Simulation summary

The (11-20) surface of ScCo2ZnGe2 (space group P-3m1) (5.9 Å film) was studied in DFT-r2SCAN, where its E_vac − EF equals 4.49 eV.